Simulation summary

Rb₂Pb₂AsBi in P3m1, #156 / DFT-PBEsol / formation enthalpy -0.26 eV per atom